According to rev-vdW-DF2, the C–N cleavage step CN(a) → C(a) + N(a) on the Ru(0001) facet precovered by CN at a surface density of 3.9 per nm² (slab cell with a surface area of 1.02 nm²) (remark: this method missed its lab check on clean surfaces' barriers) has an activation barrier relative to the adsorbed reactant of 1.50 eV, an activation barrier for the back reaction starting from separately adsorbed products of 2.03 eV and a transition-state energy relative to that on the clean surface, both referenced to the gas phase of 0.65 eV.